{"compound": "(100) ZrO₂ surface", "space_group": "Pca2₁, orthorhombic", "system": "10.5 Å thick", "method": "r²SCAN0", "EA [eV]": 2.90, "experiment": "ZrO2 (phase not stated): electron affinity = 2.07 eV"}
{"compound": "(101̄1) ilmenite TiFeO₃ surface", "space_group": "R3̄, rhombohedral", "system": "8.3 Å thick", "method": "HSEsol", "remark": "doubtful: this k-mesh is coarse for a metal", "EA [eV]": 3.47}
{"compound": "(112̄0) Ga₃AlN₄ surface", "space_group": "P3m1, trigonal", "system": "6.3 Å thick", "method": "DFT-PBEsol", "EA [eV]": 3.89}
{"compound": "(112̄0) YNaOS surface", "space_group": "P3m1, trigonal", "system": "8.5 Å thick", "method": "DFT-r2SCAN", "EA [eV]": 1.68}
{"compound": "KI", "system": "(001) surface slab, ≈11 Å thick, K → Rb substitution at the outermost K sites", "method": "optB88-vdW", "EA [eV]": 1.16}
{"compound": "BiInS3", "space_group": "P21/m", "system": "(010) surface, 3.9 Å film", "method": "HSE06@PBE", "EA [eV]": 3.47}
{"compound": "(001) scheelite LaNbO₄ surface", "system": "5.7 Å thick", "method": "HSE06@PBE", "EA [eV]": 1.69}
{"compound": "(112̄0) InAlS₃ surface", "space_group": "R3c, rhombohedral", "system": "12.6 Å thick", "method": "PBE0@PBE", "EA [eV]": 4.43}
{"compound": "cuprite (Cu₂O)", "system": "(111) face, 7.3 Å thick", "method": "HSE03", "EA [eV]": 3.86, "experiment": "Cu2O (cuprite, Pn-3m): electron affinity = 3.1 eV (300 K, approximate)"}
{"compound": "GaAl₂Sb₃", "system": "(112̄0) surface slab, roughly 9 Å in thickness, corresponding to a {110} face of the cubic parent", "method": "DFT-PBE", "EA [eV]": 4.08}
{"compound": "4H-CdI₂", "system": "isolated sheet, number of layers: 2", "method": "r²SCAN+D3(BJ)", "EA [eV]": 3.81}
{"compound": "As₂Se₃", "space_group": "C2/m, monoclinic", "system": "isolated sheet, number of layers: 2", "method": "DFT (LDA)", "EA [eV]": 4.72}
{"compound": "(001) LuGaO₃ surface", "space_group": "C2/m, monoclinic", "system": "11.9 Å thick", "method": "DFT-PBEsol", "EA [eV]": 4.83}
{"compound": "(100) GaAl₂As₃ surface", "space_group": "I4̄m2, tetragonal", "system": "10.0 Å thick", "method": "HSE06@PBE", "EA [eV]": 4.21}
{"compound": "chalcopyrite ZnGeP2", "space_group": "I-42d", "system": "(110) surface, 3.9 Å film", "method": "DFT (LDA)", "EA [eV]": 4.52, "experiment": "ZnGeP2 (I-42d): electron affinity = 3.58 eV"}
{"compound": "(101̄1) CaZn₂As₂ surface", "space_group": "P3̄m1, trigonal", "system": "9.7 Å thick", "method": "HSE06@PBE", "EA [eV]": 3.58}
{"compound": "wurtzite CdO", "space_group": "P63mc", "system": "(10-10) surface, 9.3 Å film", "method": "DFT-PBE", "EA [eV]": 5.07}
{"compound": "Sn₃S₅Se", "system": "isolated sheet", "method": "DFT-PBE", "remark": "doubtful", "EA [eV]": 5.32}
{"compound": "(112̄0) Al₄P₃As surface", "space_group": "R3m, rhombohedral", "system": "3.9 Å thick", "method": "DFT-HSE06", "EA [eV]": 3.51}
{"compound": "Sn2GeSeTe2", "space_group": "P3m1", "system": "(11-20) surface, 6.5 Å film", "method": "HSE06@PBE", "EA [eV]": 4.01}
{"compound": "(100) SmOCl surface", "space_group": "P4/nmm, tetragonal", "system": "3.9 Å thick", "method": "DFT-PBEsol", "remark": "doubtful: the cell isn't fully relaxed", "EA [eV]": 5.61}
{"compound": "BSbO4", "space_group": "I41/amd", "system": "(110) surface, 8.9 Å film", "method": "DFT-r2SCAN", "EA [eV]": 6.32}
{"compound": "(112̄0) CuPt-ordered InGaSb₂ surface", "system": "4.5 Å thick", "method": "DFT-HSE06", "EA [eV]": 3.61}
{"compound": "GaAlNP", "space_group": "P3m1", "system": "(11-20) surface, 3.5 Å film", "method": "LAK", "EA [eV]": 2.89}